{"formula": "ordered Sn0.5Si0.5C", "sg": "P-4m2, #115", "xc": "HSE06@PBE", "calculated energy band gap [eV]": 1.9}